First-principles data

BaGa12O19 [P63mc] was studied in DFT-HSE06, where its atomic volume equals 11 Å³/atom.